Computed values

Task: estimate the DFT (LDA) result for monoclinic aluminum gallium sulfide (AlGaS3) (No. 9) (remark: doubtful: it includes the strain energy of another functional's geometry).
Answer: energy of mixing from Ga2S3 and Al2S3 in the I41md structure 2.195 meV/atom